{"compound": "amorphous InGaZnO4 with a low mass density of 5.24 g cm⁻³", "system": "O atom (bonded to 2 In and 2 Zn; 3.44 Å from the defect) at interstitial H (charge +1; as a hydroxyl; nearest metals Ga at 2.4 Å, Ga at 2.5 Å, Ga at 2.5 Å, Ga at 2.6 Å and Zn at 2.8 Å)", "method": "LAK on r2SCAN geometries", "remark": "such values missed their lab check; a learned potential made the glass", "quadrupole coupling C_Q of ¹⁷O [MHz]": -2.75}